First-principles data

We ran ωB97X-D3(BJ) on the reactant complex of the gas-phase protolysis Ta(CH3O)4(NH2) + NH3 → Ta(CH3O)3(NH2)2 + CH3OH (singlet) and found that its Ta-O internuclear distance for the bond broken in going from reactants to products is 2.00 Å, its Mayer bond order of the reaction's scissile Ta–O bond is 0.89, its H-N internuclear distance for the bond broken in going from reactants to products is 1.02 Å, its Mayer bond order of the reaction's scissile H–N bond is 0.95, its tantalum–nitrogen distance for the bond that the reaction forms is 2.38 Å and its MBO(Ta–N) for the bond formed during the reaction is 0.39. We ran ωB97X-D3(BJ) on the gas-phase protolysis Ta(CH3)3Cl2 + CH3C(O)OH → Ta(CH3C(O)O)(CH3)3Cl + HCl and found that its length of the newly formed Ta–O bond in the first product is 2.20 Å, its Mayer bond index for the Ta-O bond formed in the first product is 1.08, its Hirshfeld charge q(Ta) in the first product is 0.70 e, its H-Cl bond length in the second product (bond formed by the reaction) is 1.28 Å and its Mayer bond order (MBO) of the newly formed H–Cl bond in the second product is 0.99.